First-principles data

[GGA-PBEsol] SrPdZnSn2, (100) film, about 9 Å thick (on the ordered crystal's own axes), with Ni for the outermost Pd: ⟨dNN⟩ = 2.729 angstrom, thickness excluding van der Waals radii = 7.086 angstrom, first-neighbor distance from a substitutional site to the film's host atoms = 2.458 angstrom
[r²SCAN] AgInZr2(110) slab in P4/mmm, No. 123, 4.4 Å thick film: ⟨dNN⟩ = 2.900 angstrom, slab thickness d between the centres of the outermost atoms = 2.475 angstrom, shortest interatomic distance = 2.803 angstrom
[r²SCAN] InIr4Y5(110) slab in P4/mmm, No. 123, 7.1 Å thick film: ⟨dNN⟩ = 2.879 angstrom, slab thickness d between the centres of the outermost atoms = 5.035 angstrom, shortest interatomic distance = 2.756 angstrom
[r²SCAN] HfNZr(11-20) slab in P3m1, No. 156, 11.3 Å thick film: ⟨dNN⟩ = 2.180 angstrom, slab thickness d between the centres of the outermost atoms = 9.752 angstrom, shortest interatomic distance = 2.065 angstrom
[r²SCAN] Al3CoCu2Sc2Zr(010) slab in Amm2, No. 38, 17.0 Å thick film: ⟨dNN⟩ = 2.527 angstrom, slab thickness d between the centres of the outermost atoms = 15.62 angstrom, shortest interatomic distance = 2.382 angstrom
[r²SCAN] SrLa4Te5 in I4/mmm, (100) surface, 4.5 Å film: ⟨dNN⟩ = 3.118 angstrom, slab thickness d between the centres of the outermost atoms = 3.136 angstrom, shortest interatomic distance = 3.108 angstrom
[GGA-PBEsol] Pd5V4, (001) thin film, ca. 7 Å thick, outermost palladium exchanged for nickel: ⟨dNN⟩ = 2.456 angstrom, thickness excluding van der Waals radii = 5.165 angstrom, first-neighbor distance from a substitutional site to the film's host atoms = 2.453 angstrom
[GGA-PBEsol] AuSn in Pnma, (001) surface, 11.1 Å film: ⟨dNN⟩ = 2.801 angstrom, slab thickness d between the centres of the outermost atoms = 9.172 angstrom, shortest interatomic distance = 2.769 angstrom
[r²SCAN] Al3AuSc2(10-10) slab in P6_3/mmc, No. 194, 9.3 Å thick film: ⟨dNN⟩ = 2.754 angstrom, slab thickness d between the centres of the outermost atoms = 8.082 angstrom, shortest interatomic distance = 2.509 angstrom
[r²SCAN] Sn2Ta(100) slab in Fddd, No. 70, 5.6 Å thick film: ⟨dNN⟩ = 2.754 angstrom, slab thickness d between the centres of the outermost atoms = 4.716 angstrom, shortest interatomic distance = 2.636 angstrom
[r²SCAN] Sb2Sr2Te(101) slab in I4/mmm, No. 139, 12.5 Å thick film: ⟨dNN⟩ = 3.157 angstrom, slab thickness d between the centres of the outermost atoms = 11.07 angstrom, shortest interatomic distance = 2.918 angstrom
[r²SCAN] Ti2Ga5 in P4/mbm, (100) surface, 13.6 Å film: ⟨dNN⟩ = 2.657 angstrom, slab thickness d between the centres of the outermost atoms = 12.67 angstrom, shortest interatomic distance = 2.470 angstrom
[r²SCAN] CaCu2Al2 in P4/nmm, (100) surface, 6.2 Å film: ⟨dNN⟩ = 2.548 angstrom, slab thickness d between the centres of the outermost atoms = 4.534 angstrom, shortest interatomic distance = 2.336 angstrom
[HSE] BiCuF2S(100) slab in Cmcm, No. 63, 5.8 Å thick film: ⟨dNN⟩ = 2.128 angstrom, slab thickness d between the centres of the outermost atoms = 5.319 angstrom, shortest interatomic distance = 2.029 angstrom
[GGA-PBEsol] Cu4La3Pt2, (001) thin film, approximately 8 Å in thickness, {10-11}-oriented in the parent hexagonal frame, silver in place of the outermost copper: ⟨dNN⟩ = 2.707 angstrom, thickness excluding van der Waals radii = 6.723 angstrom, first-neighbor distance from a substitutional site to the film's host atoms = 2.721 angstrom
[r²SCAN] NiSnY(10-10) slab in P-62m, No. 189, 6.2 Å thick film: ⟨dNN⟩ = 2.696 angstrom, slab thickness d between the centres of the outermost atoms = 4.889 angstrom, shortest interatomic distance = 2.590 angstrom
[r²SCAN] orthorhombic perovskite CaO3Ti(001) slab, 8.0 Å thick film: ⟨dNN⟩ = 1.969 angstrom, slab thickness d between the centres of the outermost atoms = 7.219 angstrom, shortest interatomic distance = 1.757 angstrom
[r²SCAN] GeLa4Mg3(110) slab in P4/mmm, No. 123, 11.1 Å thick film: ⟨dNN⟩ = 3.255 angstrom, slab thickness d between the centres of the outermost atoms = 8.493 angstrom, shortest interatomic distance = 2.989 angstrom
[GGA-PBEsol] Pd4W, (001) thin film, ca. 8 Å thick, outermost palladium exchanged for silver: ⟨dNN⟩ = 2.635 angstrom, thickness excluding van der Waals radii = 6.092 angstrom, first-neighbor distance from a substitutional site to the film's host atoms = 2.758 angstrom
[r²SCAN] TaCo4Al5 in P4/mmm, (110) surface, 8.0 Å film: ⟨dNN⟩ = 2.437 angstrom, slab thickness d between the centres of the outermost atoms = 6.183 angstrom, shortest interatomic distance = 2.368 angstrom
[HSE] MgTl2SiSe4 in I-42m, (100) surface, 11.9 Å film: ⟨dNN⟩ = 2.566 angstrom, slab thickness d between the centres of the outermost atoms = 10.58 angstrom, shortest interatomic distance = 2.267 angstrom
[GGA-PBEsol] Al5Fe4Ga(110) slab in P4/mmm, No. 123, 4.1 Å thick film: ⟨dNN⟩ = 2.518 angstrom, slab thickness d between the centres of the outermost atoms = 2.941 angstrom, shortest interatomic distance = 2.472 angstrom
[GGA-PBEsol] VW(100) slab in Cmmm, No. 65, 7.7 Å thick film: ⟨dNN⟩ = 2.550 angstrom, slab thickness d between the centres of the outermost atoms = 5.870 angstrom, shortest interatomic distance = 2.522 angstrom
[r²SCAN] AsNZr2(110) slab in P4/mmm, No. 123, 10.1 Å thick film: ⟨dNN⟩ = 2.296 angstrom, slab thickness d between the centres of the outermost atoms = 9.295 angstrom, shortest interatomic distance = 1.991 angstrom